| Crystal | Symmetry | System | Method | Remark | Result |
|---|---|---|---|---|---|
| RuHCl₃ on the Al-terminated (100) surface of RuAl | - | - | rev-vdW-DF2 | - | Bader charge on the adsorbate (net) -2.69 e; ΔWF on adsorption, 1.07 nm² per adsorbate 1.10 eV; highest harmonic wavenumber of the adsorbate 1762 cm⁻¹ |
| amorphous Al₂O₃ bearing 7.2 OH groups per square nanometer | - | C atom (bonded to H and 2 O) of intact adsorbed HCOOH, surface coverage 0.90 nm⁻² | r2SCAN ΔSCF on r2SCAN+rVV10 geometries | not checked against measurements; one small patch, and a learned potential made the glass; the surface is metastable, as it has a lower form; at best metastable, as a reacted form is lower | initial-state part of the C 1s shift (relative to C bonded to H and 2 O in gaseous HCOOH) 1.09 eV |
| β-Si₃N₄ | #176 | Ta on the Si site (TaSi), total magnetic moment 0 μB for q = -1 and 1 μB for q = -2 | HSE | the spin is unsure; such values missed their lab check | emission FWHM at 0 K for hole capture in charge state -2 0.52 eV |
| attack of HBr on Sn(CH₃)(OH)₂-OSn(OH)₂CH₃ (a cluster representing a tin-oxo resist) that breaks the Sn–O bond in water | - | 3 more waters included explicitly, 1 mol dm⁻³ etchant with its components already associated, metal first takes up the new ligand | PBE0-D3(BJ)/SMD//B3LYP-D4 | this method missed its lab check; rough, as its top isn't a saddle; the metal has fewer neighbors than in many solids, so may react far more easily than its film; the metal may hold too few waters; ωB97M-V's barriers on metals are below measured ones; forms with a further bridge, which can be much lower, were left out | Gibbs free energy barrier at 25 °C (largest rise from the reactants or any preceding minimum) 41.6 kJ/mol; log10 of the per-bond transition state theory rate in s⁻¹ at 25 °C with 1 M preformed etchant complex 5.5 |
| Ru(0001) with 1.0 Cl/nm² on the terrace | - | etch step *RuO + *Cl → RuOCl(g) (the Ru is an adatom, and takes Cl from the terrace), in-plane supercell area: 1.01 nm2 | r2SCAN+rVV10 | not checked against measurements; a structure isn't fully relaxed; the open-shell product is less sure | E_rxn to the isolated products 5.58 eV; desorption energy (E_des) of the gas-phase product 5.57 eV; desorption energy of the gaseous product relative to its most stable adsorbed state found 5.65 eV |
| Si-I | - | Si vacancy paired with substitutional Al (VSi–AlSi), defect charge -2, spin quantum number 1/2, local symmetry approx. C2h | r2SCAN on HSE06 geometries | - | total aluminum spin population 0.01 electrons; total silicon spin population 0.99 electrons |
| gaseous V(OH)3 | - | name: trihydroxovanadium | ωB97X-D3(BJ) | - | Hirshfeld charge on V 0.59 e; q_min (Hirshfeld, one OH ligand) -0.21 e; highest Hirshfeld charge on an OH ligand -0.18 e; integrated spin density on the V atom (Hirshfeld partitioning) 1.93; lowest spin population of any hydroxido ligand from Hirshfeld analysis 0.01; highest hydroxo-ligand spin population (Hirshfeld) 0.04 |
| Cl at the Mo(110)/N-terminated wurtzite AlN(000-1) coincidence interface | - | one solute per 0.84 nm² of interface, lattice-matched at 6:5 surface cells with a 19.5° twist, mismatch strain of 1.4% and -0.6% taken up by AlN | RPBE | the same calculation in r2SCAN missed its lab check; an idealized interface, with no sites tried inside the AlN; includes a transfer of charge that parted faces wouldn't have | solute-induced change in the work of separation per solute atom in the Rice-Wang model, solute on the AlN side after fracture (negative = embrittling) -1.91 eV |
| bixbyite In₂O₃ | - | vacancy on the In sublattice paired with Ti on the In site (VIn–TiIn), charge -1, spin 1/2, on the In site with 6 O at a mean 2.18 Å and the In site with 6 O at a mean 2.19 Å, about C1 symmetry, nucleus: Ti with 6 O at 1.82 to 2.22 Å, part of the defect, 5.28 Å from the atom with the most spin | PBEsol on HSE06 geometries | not checked against measurements; this charge is never the stable one | quadrupole coupling constant eQV_zz/h for titanium-47 -31.3 MHz |
| TiN (100), bare | - | reaction [C2H3O2]* + Hf(NMe2)4 → NMe2* + [C2H3O2]Hf(NMe2)3* (Hf(NMe2)4 = tetrakis(dimethylamido)hafnium) at a full inhibitor layer of acetic acid (bound by AcOH → C2H3O2* + ½ H2; 5.6 per nm²), in-plane cell area 1.78 nm², pressure of the gas 10 Pa | transition-state theory on r2SCAN+rVV10 | not checked against measurements; from a constrained structure, not a true saddle; its electronic state is in doubt; with estimated vibrations | log₁₀ of the Arrhenius prefactor for the surface reaction starting from the adsorbed state, in s⁻¹, at 250 °C 7.8; log10 of the forward rate constant from the adsorbed state (s⁻¹) at 250 °C -22.7 |
| bare Cu(111) | - | band of the C-C stretch of CH3 bonded to C (mixed with the rock of CH3 bonded to C; skeletal bend at S bonded to C and two Cu; one mode per cell) at the reacting site after the step EtSH → SEt* + H* (EtSH dissociates at a bond to H), 0.9 nm² cell | rev-vdW-DF2 | such values missed their lab check in r2SCAN+rVV10; the product may have lower forms | harmonic frequency ω 1031 cm⁻¹ |
| aqueous cleavage of the Si-O bond of Si(CH3)3-OSi(CH3)2(OSi(CH3)3) by OH⁻ | - | 3 additional explicit H₂O, etchant at 1 mol L⁻¹, associative reaction path | r2SCAN-D4/SMD//B3LYP-D4 | this method missed its lab check; the change with temperature is unreliable | log₁₀(k_TST/s⁻¹) per bond (80 °C, [etchant] = 1 M) -1.9 |
| N vacancy near the interface of a Si₃N₄ layer on the polar faces of GaN | - | 6.0 Å deep in GaN from interface 2, the N-polar (000-1) face of GaN in contact with Si₃N₄, 4-fold Ga coordinated | TASK | one site in one model; one charge is only metastable; the same calculation in HSE06 missed its lab check | (+3/+2) charge transition level above the VBM of GaN -0.07 eV; (+3/+1) charge transition level above the VBM of GaN -0.14 eV; (+2/+1) charge transition level above the VBM of GaN -0.20 eV |
| free-standing 2H-MoS₂ ML with Fe at one Mo site and an H atom adsorbed beside it | - | - | r2SCAN+rVV10 | such values missed their lab check | acceptor level (−/0) above Ev 1.30 eV; acceptor level (−/0) below Ec 0.47 eV; ε(0/-1) − E_vac -4.86 eV; double acceptor level (2−/−) above Ev 2.59 eV; double acceptor level (2−/−) below Ec -0.82 eV; ε(-1/-2) − E_vac -3.57 eV |
| polar Pca2₁ phase of ZrO₂ with 6.25 cat.% Gd and compensating vacancies on 1.56% of O sites | - | (111) thin film, in-plane biaxial strain 0%, one Zr₃₀Gd₂O₆₃ quasirandom supercell, homogeneous ferroelectric switching along the polar/spacer layer-exchange path | r2SCAN+rVV10 | not checked against measurements | activation barrier for ferroelectric switching 20.7 meV per formula unit; energy of the switched state referenced to the as-built state, dopants staying on the same sites 5.6 meV per formula unit; Ps = ΔP/2 along the c axis 47.7 μC/cm²; out-of-plane component of the spontaneous polarization (Ps) 27.7 μC/cm² |
| the reaction CHCHCH* → C2H2* + CH* on Al/Rh-terminated RhAl(110) | - | - | harmonic transition-state theory on optB88-vdW//rev-vdW-DF2 | the same calculation in rev-vdW-DF2 missed its lab check on barriers; the saddle has no imaginary mode on a rigid slab; the barrier may be too low, as DFT didn't follow the whole path | log10 k_fwd (s⁻¹) at 200 °C 1.4; log10 k_fwd (s⁻¹) at 300 °C 3.5; log10 k_fwd (s⁻¹) at 400 °C 4.9; log10 kb (s⁻¹ per site, unit coverages) at 300 °C 3.7 |
| Cl on O's site in amorphous In-Zn oxide (In:Zn = 2:1) | - | - | HISS | a learned potential made the glass; not checked against measurements; some sites trap no further electrons; some of its traps are shallow in r2SCAN, and may ionise in a larger cell | site-to-site standard deviation of the +1/-1 thermodynamic transition level 0.49 eV |
| TiSi₂ | #70 | Pd on the Si site (PdSi) | PBEsol on r2SCAN geometries | not checked against measurements | defect formation energy of dissolved Pd, chemical potentials fixed by bulk Pd and bulk Si 1.30 eV |
| Σ5 (210)[001] symmetric tilt grain boundary in fcc Al | - | tension along z (GB normal) at 0 K, εxx = εyy = 0, 32-site bicrystal, min. width 4.0 Å, inter-GB distance 15 Å, ENCUT = 450 eV, εzz referred to the pure bicrystal length, σzz > 0 for tension | GGA-PBEsol | not fully relaxed | tensile stress at 27.75% strain 7.6 GPa; tensile stress at 28.5% strain 7.4 GPa; tensile stress at 30% strain 7.4 GPa |
| amorphous SiO₂ surface bearing 4.1 OH groups per nm² | - | PCl3 adsorbed, 1.45 nm² periodic slab model | transition-state theory on ωB97M-V//r2SCAN+rVV10 | not checked against measurements; one patch of a glass that a learned potential made; the slab has a lower form | Ea(molecular desorption, 250 °C) in the Arrhenius rate law 0.56 eV; log10 k_des (k_des in s⁻¹) for desorption of the intact molecule at 150 °C 9.2; log10 k_des (k_des in s⁻¹) for desorption of the intact molecule at 250 °C 10.5; log10 k_des (k_des in s⁻¹) for desorption of the intact molecule at 350 °C 11.4; log10 k_des (k_des in s⁻¹) for desorption of the intact molecule at 450 °C 12.0 |
| surface reaction CCHCHCHCC* + O* ⟶ CCCHCHCC* + OH* on the Mo(111) slab | - | - | RPBE//rev-vdW-DF2 | - | activation energy relative to the separately adsorbed reactants 1.37 eV |
| dissociative electron ionisation of an isolated GaF(OH)₂ molecule giving neutral Ga(OH)₂, F⁺ and 2 outgoing electrons | - | - | CCSD(T)//ωB97X-D3(BJ) | not checked against measurements | thermodynamic threshold energy at 0 K 22.77 eV |
| bare (110) face of tungsten | - | reaction Ru(EtCp)2 → C14H17Ru* + H* (by C-H scission; Ru(EtCp)2 = bis(ethylcyclopentadienyl)ruthenium) at a full inhibitor layer of acetic acid (bound by AcOH → C2H3O2* + ½ H2; 7.4 per nm²), less one molecule per cell,, 1.48 nm² periodic slab model | r2SCAN+rVV10 | not checked against measurements | ΔETS (vs. separated reactants) 1.27 eV; ΔE‡ (from the adsorbed state) 1.73 eV; transition-state destabilization by the inhibitor (positive if raised), inhibited minus uninhibited surface at their respective best sites 5.30 eV; ΔEr for forming the adsorbed products from the non-interacting reactants 0.89 eV |
| gas-phase EI fragmentation pathway RhF₂(OH) + e⁻ → [RhF₂]⁺ + OH + 2e⁻ | - | - | CCSD(T)//ωB97X-D3(BJ) | not checked against measurements | thermodynamic threshold energy at 0 K 12.87 eV |